DFT results

Ca3Au4 in R-3
functional: HISS
DOS within ~0.4 eV of E_F: 0.331 states/eV per atom

monoclinic MnFe₃Ni₂ in #12
functional: BLYP+SOC
remark: doubtful
DOS within ~0.4 eV of E_F: 1.134 states/eV per atom
maximum spin magnetic moment on a single atom: 2.124 μB
maximum on-site orbital magnetic moment (absolute value): 0.050 μB

tetragonal NbMnPd₁₄ in #123
functional: DFT-r2SCAN
DOS within ~0.4 eV of E_F: 0.929 states/eV per atom
spin polarization near E_F: -6.11 %
maximum spin magnetic moment on a single atom: 4.257 μB

Co3Si in P63/mmc, Rh substituting for Co, 1 in 18
functional: DFT-HSE06
DOS within ~0.4 eV of E_F: 0.483 states/eV per atom

orthorhombic Ta₂NbWS₈ in #25
functional: r2SCAN+D3(BJ)
DOS within ~0.4 eV of E_F: 0.505 states/eV per atom

triclinic Ti₈Ta₂Rh in #2, substitutional Nb on the Ti site (Nb_Ti) (next to 1 Rh, 1 Ta and 9 Ti), site fraction 1/24
functional: DFT-HSE06
DOS within ~0.4 eV of E_F: 0.754 states/eV per atom

ZnGeH6 in R-3, Li substituting for Zn, 1 in 4
functional: DFT-HSE06
DOS within ~0.4 eV of E_F: 0.090 states/eV per atom

tetragonal TaCo₄Al₃ in #139, substitutional Ga on the Al site (Ga_Al) (site 2 of 2), site fraction 1/12
functional: DFT-PBEsol
DOS within ~0.4 eV of E_F: 0.489 states/eV per atom
spin polarization near E_F: 27.10 %
total magnetization of the cell: 8.674 μB
maximum spin magnetic moment on a single atom: 0.606 μB

hexagonal ZnC in #194
functional: vdW-DF-cx
DOS within ~0.4 eV of E_F: 0.146 states/eV per atom

rhombohedral CoPdSi₄ in #166, neutral missing Co atom (v_Co), 24-atom simulation cell
functional: OFR2
DOS within ~0.4 eV of E_F: 0.255 states/eV per atom

hexagonal Hf₃ZrNb₂N₆ in #187, neutral missing Hf atom (v_Hf) (site 2 of 2), 48-atom simulation cell
functional: DFT-HSE06
DOS within ~0.4 eV of E_F: 0.275 states/eV per atom

full-Heusler FeCo₂Ge, substitutional Pd on the Co site (Pd_Co), site fraction 1/16
functional: optB86b-vdW
DOS within ~0.4 eV of E_F: 1.141 states/eV per atom
spin polarization near E_F: -65.54 %
total magnetization of the cell: 42.45 μB
maximum spin magnetic moment on a single atom: 2.796 μB

tetragonal BaLa₃Ag₄ in #123, substitutional In on the Ag site (In_Ag), site fraction 1/16
functional: DFT-PBEsol
DOS within ~0.4 eV of E_F: 0.972 states/eV per atom

trigonal Zr₃NiCu₂Al₃ in #157, substitutional Zn on the Cu site (Zn_Cu), site fraction 1/6
functional: DFT-HSE06
DOS within ~0.4 eV of E_F: 0.325 states/eV per atom

BaPtCu in P-6m2
functional: DFT-r2SCAN
DOS within ~0.4 eV of E_F: 0.403 states/eV per atom

triclinic SrCaPdNiAs₄ in #1
functional: DFT-PBEsol
DOS within ~0.4 eV of E_F: 0.372 states/eV per atom
mixing enthalpy with respect to Amm2 Sr₂PdNiAs₄ and Amm2 Ca₂PdNiAs₄: 3.192 meV per atom

tetragonal VNi₅P in #123
functional: DFT-HSE06
DOS within ~0.4 eV of E_F: 0.280 states/eV per atom
spin polarization near E_F: 43.24 %
maximum spin magnetic moment on a single atom: 1.634 μB

tetragonal Sr₂CaInN in #123
functional: vdW-DF2
DOS within ~0.4 eV of E_F: 0.878 states/eV per atom

rhombohedral Ti₃Ni₄ in #148, substitutional Fe on the Ni site (Fe_Ni) (8-fold site), site fraction 1/16
functional: SOGGA11
DOS within ~0.4 eV of E_F: 0.877 states/eV per atom

orthorhombic Nb₈As₃P₅ in #35, neutral missing As atom (v_As) (site 1 of 2), 32-atom simulation cell
functional: DFT-r2SCAN
DOS within ~0.4 eV of E_F: 0.345 states/eV per atom

monoclinic Zr₂Ta₄C₅Si in #6, neutral missing C atom (v_C) (site 1 of 5), 24-atom simulation cell
functional: DFT-HSE06
DOS within ~0.4 eV of E_F: 0.304 states/eV per atom

tetragonal Sc₄ZrTaCo₆ in #139
functional: DFT-PBEsol
DOS within ~0.4 eV of E_F: 0.740 states/eV per atom
spin polarization near E_F: 10.19 %
isotropic shear modulus μ (Hill approximation): 58.87 GPa
Young's modulus (Voigt–Reuss–Hill average): 154.4 GPa
maximum spin magnetic moment on a single atom: 0.604 μB
mixing enthalpy with respect to P4/mmm Sc₂ZrCo₃ and P4/mmm Sc₂TaCo₃: 4.571 meV per atom

trigonal NiCu₃Al₂ in #156, substitutional Pt on the Ni site (Pt_Ni) (next to 6 Cu and 6 Ni), doped with 16.7% platinum
functional: DFT-PBEsol
DOS within ~0.4 eV of E_F: 0.484 states/eV per atom
spin polarization near E_F: -3.09 %

trigonal TiSi₂NbC₄ in #156, neutral missing C atom (v_C) (next to 1 Si and 3 Ti), 32-atom simulation cell
functional: r2SCAN+rVV10
DOS within ~0.4 eV of E_F: 0.267 states/eV per atom

SrPt3Si2 in P63/mmc, neutral Si-on-Pt antisite (12-fold site), 36-atom cell
functional: DFT-r2SCAN
remark: doubtful
DOS within ~0.4 eV of E_F: 0.351 states/eV per atom

cubic SrCdNi₆O₈ in #200
functional: revTPSS
DOS within ~0.4 eV of E_F: 0.392 states/eV per atom

triclinic Nb₄W₃ in #1
functional: DFT-r2SCAN
DOS within ~0.4 eV of E_F: 0.784 states/eV per atom

Zr₃AlC₂ MAX phase in #194, substitutional Sn on the Al site (Sn_Al), site fraction 1/6
functional: DFT-r2SCAN
DOS within ~0.4 eV of E_F: 0.257 states/eV per atom

HfAuAl in P-6m2, neutral Al-on-Au antisite, 36-atom cell
functional: SCAN
DOS within ~0.4 eV of E_F: 0.452 states/eV per atom

In3AlN3P in P3m1
functional: r2SCAN+D4
DOS within ~0.4 eV of E_F: 0.079 states/eV per atom

orthorhombic PtRh₅Al₆ in #65
functional: DFT-r2SCAN
DOS within ~0.4 eV of E_F: 0.295 states/eV per atom

rhombohedral La₂Sc₃ in #166
functional: DFT-HSE06
DOS within ~0.4 eV of E_F: 1.028 states/eV per atom